Simulation summary

phonons alone in r²SCAN, at 300 K run on δ′-dititanium nitride finished: electron MFP at 300 K (r²SCAN, incl. SOC correction if any) = 5.3 nm, phonon-limited electrical resistivity at 300 K (r2SCAN, including any spin-orbit correction) = 38.10 μΩ·cm
phonons alone in r²SCAN, at 300 K run on CaPd8 (I4/mmm, tetragonal) finished: electron MFP at 300 K (r²SCAN, incl. SOC correction if any) = 8.1 nm, phonon-limited electrical resistivity at 300 K (r2SCAN, including any spin-orbit correction) = 15.60 μΩ·cm
the Boltzmann equation for a metal (on r²SCAN's electron-phonon coupling, with PBEsol's spin-orbit correction) run on TiTaC2 (P4/mmm, tetragonal) finished: electron MFP at 300 K (r²SCAN, incl. SOC correction if any) = 6.4 nm, phonon-limited electrical resistivity at 300 K (r2SCAN, including any spin-orbit correction) = 15.41 μΩ·cm, 300 K resistivity of 8-nm-wide square nanowires from r2SCAN, corrected for spin-orbit interaction where applicable = 19.6 μΩ·cm, Drude momentum relaxation time of electrons at 300 K in r2SCAN, with any spin-orbit coupling correction included = 7.9 fs, maximum-to-minimum directional resistivity ratio = 1.08, minimum eigenvalue of the electron-phonon resistivity tensor ρ_e-ph at 300 K = 14.61 μΩ·cm
phonons alone in r²SCAN, at 300 K run on LaZnC (C2/m) finished: electron MFP at 300 K (r²SCAN, incl. SOC correction if any) = 2.3 nm, electron-phonon resistivity ρ_e-ph at T = 300 K = 75.77 μΩ·cm
the Boltzmann equation for a metal (on r²SCAN's electron-phonon coupling, with PBEsol's spin-orbit correction) run on Hf6ON2 (P-31m, trigonal) finished: electron MFP at 300 K (r²SCAN, incl. SOC correction if any) = 2.0 nm, electron-phonon resistivity ρ_e-ph at T = 300 K = 132.45 μΩ·cm, 300 K resistivity of 8-nm-wide square nanowires from r2SCAN, corrected for spin-orbit interaction where applicable = 164.2 μΩ·cm, Drude momentum relaxation time of electrons at 300 K in r2SCAN, with any spin-orbit coupling correction included = 6.8 fs, maximum-to-minimum directional resistivity ratio from r2SCAN with any spin-orbit coupling correction = 1.16, r2SCAN electron-phonon resistivity at 300 K in the lowest-resistivity direction, including any SOC correction = 126.46 μΩ·cm
phonons alone in r²SCAN, at 300 K run on silver subfluoride (Ag2F) (P-3m1, trigonal) finished: electron MFP at 300 K (r²SCAN, incl. SOC correction if any) = 15.9 nm, phonon-limited electrical resistivity at 300 K (r2SCAN, including any spin-orbit correction) = 15.25 μΩ·cm
the Boltzmann equation for a metal (on r²SCAN's electron-phonon coupling, with PBEsol's spin-orbit correction) run on MgHf3N4 (Pm-3m, cubic) finished: electron MFP at 300 K (r²SCAN, incl. SOC correction if any) = 7.9 nm, phonon-limited electrical resistivity at 300 K (r2SCAN, including any spin-orbit correction) = 16.50 μΩ·cm, 300 K resistivity of 8-nm-wide square nanowires from r2SCAN, corrected for spin-orbit interaction where applicable = 25.0 μΩ·cm, Drude momentum relaxation time of electrons at 300 K in r2SCAN, with any spin-orbit coupling correction included = 6.6 fs, maximum-to-minimum directional resistivity ratio from r2SCAN with any spin-orbit coupling correction = 1.00, r2SCAN electron-phonon resistivity at 300 K in the lowest-resistivity direction, including any SOC correction = 16.50 μΩ·cm
the Boltzmann equation for a metal (on r²SCAN's electron-phonon coupling, with PBEsol's spin-orbit correction) run on Re2C (P63/mmc) finished: electron MFP at 300 K (r²SCAN, incl. SOC correction if any) = 14.7 nm, phonon-limited electrical resistivity at 300 K (r2SCAN, including any spin-orbit correction) = 7.73 μΩ·cm, 300 K resistivity of 8-nm-wide square nanowires from r2SCAN, corrected for spin-orbit interaction where applicable = 8.5 μΩ·cm, Drude momentum relaxation time of electrons at 300 K in r2SCAN, with any spin-orbit coupling correction included = 17.4 fs, maximum-to-minimum directional resistivity ratio from r2SCAN with any spin-orbit coupling correction = 2.46, r2SCAN electron-phonon resistivity at 300 K in the lowest-resistivity direction, including any SOC correction = 4.67 μΩ·cm
phonons alone in r²SCAN, at 300 K run on RuB4 (Pmmn) finished: electron MFP at 300 K (r²SCAN, incl. SOC correction if any) = 22.4 nm, electron-phonon resistivity ρ_e-ph at T = 300 K = 24.26 μΩ·cm
phonons alone in r²SCAN, at 300 K run on V5Al2C3 (R-3m, rhombohedral) finished: electron MFP at 300 K (r²SCAN, incl. SOC correction if any) = 7.1 nm, phonon-limited electrical resistivity at 300 K (r2SCAN, including any spin-orbit correction) = 23.53 μΩ·cm
the Boltzmann equation for a metal (on r²SCAN's electron-phonon coupling, with PBEsol's spin-orbit correction) run on HfCuSi2 (P4/nmm, tetragonal) finished: electron MFP at 300 K (r²SCAN, incl. SOC correction if any) = 8.1 nm, phonon-limited electrical resistivity at 300 K (r2SCAN, including any spin-orbit correction) = 20.78 μΩ·cm, 300 K resistivity of 8-nm-wide square nanowires from r2SCAN, corrected for spin-orbit interaction where applicable = 35.0 μΩ·cm, Drude transport lifetime τ_tr at T = 300 K = 11.74 fs, maximum-to-minimum directional resistivity ratio from r2SCAN with any spin-orbit coupling correction = 1.79, r2SCAN electron-phonon resistivity at 300 K in the lowest-resistivity direction, including any SOC correction = 17.71 μΩ·cm
phonons alone in r²SCAN, at 300 K run on Ti2SiC MAX phase finished: electron MFP at 300 K (r²SCAN, incl. SOC correction if any) = 7.8 nm, phonon-limited electrical resistivity at 300 K (r2SCAN, including any spin-orbit correction) = 17.62 μΩ·cm
phonons alone in r²SCAN, at 300 K run on Zr2Be2Zn (Cmmm, orthorhombic) finished: electron MFP at 300 K (r²SCAN, incl. SOC correction if any) = 4.8 nm, phonon-limited electrical resistivity at 300 K (r2SCAN, including any spin-orbit correction) = 32.15 μΩ·cm
the Boltzmann equation for a metal (on r²SCAN's electron-phonon coupling, with PBEsol's spin-orbit correction) run on Pd6BeSb2 (P-62m, hexagonal) finished: electron MFP at 300 K (r²SCAN, incl. SOC correction if any) = 10.4 nm, phonon-limited electrical resistivity at 300 K (r2SCAN, including any spin-orbit correction) = 19.53 μΩ·cm, 300 K resistivity of 8-nm-wide square nanowires from r2SCAN, corrected for spin-orbit interaction where applicable = 43.6 μΩ·cm, Drude transport lifetime τ_tr at T = 300 K = 14.6 fs, maximum-to-minimum directional resistivity ratio from r2SCAN with any spin-orbit coupling correction = 1.04, r2SCAN electron-phonon resistivity at 300 K in the lowest-resistivity direction, including any SOC correction = 19.27 μΩ·cm
phonons alone in r²SCAN, at 300 K run on MoCrAl2B2 (Amm2, orthorhombic) finished: electron MFP at 300 K (r²SCAN, incl. SOC correction if any) = 10.9 nm, electron-phonon resistivity ρ_e-ph at T = 300 K = 31.90 μΩ·cm
the Boltzmann equation for a metal (on r²SCAN's electron-phonon coupling, with PBEsol's spin-orbit correction) run on Th2Pd (I4/mcm, tetragonal) finished: electron MFP at 300 K (r²SCAN, incl. SOC correction if any) = 2.8 nm, electron-phonon resistivity ρ_e-ph at T = 300 K = 64.44 μΩ·cm, 300 K resistivity of 8-nm-wide square nanowires from r2SCAN, corrected for spin-orbit interaction where applicable = 89.0 μΩ·cm, Drude momentum relaxation time of electrons at 300 K in r2SCAN, with any spin-orbit coupling correction included = 6.7 fs, maximum-to-minimum directional resistivity ratio from r2SCAN with any spin-orbit coupling correction = 1.11, r2SCAN electron-phonon resistivity at 300 K in the lowest-resistivity direction, including any SOC correction = 62.31 μΩ·cm
the Boltzmann equation for a metal (on r²SCAN's electron-phonon coupling, with PBEsol's spin-orbit correction) run on Lu2Cu2In (P4/mbm, tetragonal) finished: electron MFP at 300 K (r²SCAN, incl. SOC correction if any) = 4.6 nm, phonon-limited electrical resistivity at 300 K (r2SCAN, including any spin-orbit correction) = 31.94 μΩ·cm, 300 K resistivity of 8-nm-wide square nanowires from r2SCAN, corrected for spin-orbit interaction where applicable = 24.2 μΩ·cm, Drude transport lifetime τ_tr at T = 300 K = 8.4 fs, maximum-to-minimum directional resistivity ratio from r2SCAN with any spin-orbit coupling correction = 2.17, r2SCAN electron-phonon resistivity at 300 K in the lowest-resistivity direction, including any SOC correction = 20.46 μΩ·cm
phonons alone in r²SCAN, at 300 K run on CrB-type niobium monoboride (Cmcm, orthorhombic) finished: electron MFP at 300 K (r²SCAN, incl. SOC correction if any) = 16.2 nm, phonon-limited electrical resistivity at 300 K (r2SCAN, including any spin-orbit correction) = 9.69 μΩ·cm
phonons alone in r²SCAN, at 300 K run on BaCu (P63/mmc, hexagonal) finished: electron MFP at 300 K (r²SCAN, incl. SOC correction if any) = 11.1 nm, electron-phonon resistivity ρ_e-ph at T = 300 K = 32.08 μΩ·cm
phonons alone in r²SCAN, at 300 K run on Sc3GaO (Pm-3m, cubic) finished: electron MFP at 300 K (r²SCAN, incl. SOC correction if any) = 4.6 nm, electron-phonon resistivity ρ_e-ph at T = 300 K = 32.45 μΩ·cm
phonons alone in r²SCAN, at 300 K run on WC-type vanadium(III) nitride finished: electron MFP at 300 K (r²SCAN, incl. SOC correction if any) = 38.4 nm, electron-phonon resistivity ρ_e-ph at T = 300 K = 20.02 μΩ·cm [observed: VN (NaCl type, Fm-3m): resistivity 85.9 μΩ cm (298 K)]
the Boltzmann equation for a metal (on r²SCAN's electron-phonon coupling, with PBEsol's spin-orbit correction) run on CaTaN2 (R-3m, rhombohedral) finished: electron MFP at 300 K (r²SCAN, incl. SOC correction if any) = 1.8 nm, electron-phonon resistivity ρ_e-ph at T = 300 K = 65.46 μΩ·cm, 300 K resistivity of 8-nm-wide square nanowires from r2SCAN, corrected for spin-orbit interaction where applicable = 65.4 μΩ·cm, Drude momentum relaxation time of electrons at 300 K in r2SCAN, with any spin-orbit coupling correction included = 2.6 fs, maximum-to-minimum directional resistivity ratio from r2SCAN with any spin-orbit coupling correction = 1.84, r2SCAN electron-phonon resistivity at 300 K in the lowest-resistivity direction, including any SOC correction = 55.52 μΩ·cm
the Boltzmann equation for a metal (on r²SCAN's electron-phonon coupling, with PBEsol's spin-orbit correction) run on La3SbSe2 (Immm) finished: electron MFP at 300 K (r²SCAN, incl. SOC correction if any) = 7.6 nm, electron-phonon resistivity ρ_e-ph at T = 300 K = 23.73 μΩ·cm, 300 K resistivity of 8-nm-wide square nanowires from r2SCAN, corrected for spin-orbit interaction where applicable = 38.9 μΩ·cm, Drude momentum relaxation time of electrons at 300 K in r2SCAN, with any spin-orbit coupling correction included = 11.1 fs, maximum-to-minimum directional resistivity ratio from r2SCAN with any spin-orbit coupling correction = 1.10, r2SCAN electron-phonon resistivity at 300 K in the lowest-resistivity direction, including any SOC correction = 22.77 μΩ·cm
phonons alone in r²SCAN, at 300 K run on Nb3B3C (Cmcm) finished: electron MFP at 300 K (r²SCAN, incl. SOC correction if any) = 8.0 nm, phonon-limited electrical resistivity at 300 K (r2SCAN, including any spin-orbit correction) = 29.77 μΩ·cm
phonons alone in r²SCAN, at 300 K run on rock salt columbium carbide (Fm-3m, cubic) finished: electron MFP at 300 K (r²SCAN, incl. SOC correction if any) = 3.2 nm, phonon-limited electrical resistivity at 300 K (r2SCAN, including any spin-orbit correction) = 23.32 μΩ·cm
phonons alone in r²SCAN, at 300 K run on Sc4GeN3 (P63/mmc, hexagonal) finished: electron MFP at 300 K (r²SCAN, incl. SOC correction if any) = 12.1 nm, electron-phonon resistivity ρ_e-ph at T = 300 K = 32.64 μΩ·cm
phonons alone in r²SCAN, at 300 K run on Nb5Si3B (P63/mcm, hexagonal) finished: electron MFP at 300 K (r²SCAN, incl. SOC correction if any) = 4.4 nm, phonon-limited electrical resistivity at 300 K (r2SCAN, including any spin-orbit correction) = 39.89 μΩ·cm
phonons alone in r²SCAN, at 300 K run on C49 titanium disilicide (Cmcm, orthorhombic) finished: electron MFP at 300 K (r²SCAN, incl. SOC correction if any) = 13.9 nm, electron-phonon resistivity ρ_e-ph at T = 300 K = 17.19 μΩ·cm [observed: resistivity 123 μΩ cm (C49)]
the Boltzmann equation for a metal (on r²SCAN's electron-phonon coupling, with PBEsol's spin-orbit correction) run on YHfZr2N4 (R3m, rhombohedral) finished: electron MFP at 300 K (r²SCAN, incl. SOC correction if any) = 5.8 nm, electron-phonon resistivity ρ_e-ph at T = 300 K = 19.00 μΩ·cm, 300 K resistivity of 8-nm-wide square nanowires from r2SCAN, corrected for spin-orbit interaction where applicable = 29.3 μΩ·cm, Drude momentum relaxation time of electrons at 300 K in r2SCAN, with any spin-orbit coupling correction included = 5.8 fs, maximum-to-minimum directional resistivity ratio from r2SCAN with any spin-orbit coupling correction = 1.08, r2SCAN electron-phonon resistivity at 300 K in the lowest-resistivity direction, including any SOC correction = 18.51 μΩ·cm
phonons alone in r²SCAN, at 300 K run on β-divanadium nitride finished: electron MFP at 300 K (r²SCAN, incl. SOC correction if any) = 3.7 nm, phonon-limited electrical resistivity at 300 K (r2SCAN, including any spin-orbit correction) = 37.14 μΩ·cm
phonons alone in r²SCAN, at 300 K run on Ti8ON7 (Fm-3m, cubic) finished: electron MFP at 300 K (r²SCAN, incl. SOC correction if any) = 4.0 nm, phonon-limited electrical resistivity at 300 K (r2SCAN, including any spin-orbit correction) = 31.88 μΩ·cm
the Boltzmann equation for a metal (on r²SCAN's electron-phonon coupling, with PBEsol's spin-orbit correction) run on Ti4Hg2ON (P-3m1) finished: electron MFP at 300 K (r²SCAN, incl. SOC correction if any) = 6.5 nm, electron-phonon resistivity ρ_e-ph at T = 300 K = 33.96 μΩ·cm, 300 K resistivity of 8-nm-wide square nanowires from r2SCAN, corrected for spin-orbit interaction where applicable = 43.5 μΩ·cm, Drude momentum relaxation time of electrons at 300 K in r2SCAN, with any spin-orbit coupling correction included = 13.6 fs, maximum-to-minimum directional resistivity ratio from r2SCAN with any spin-orbit coupling correction = 2.29, r2SCAN electron-phonon resistivity at 300 K in the lowest-resistivity direction, including any SOC correction = 27.58 μΩ·cm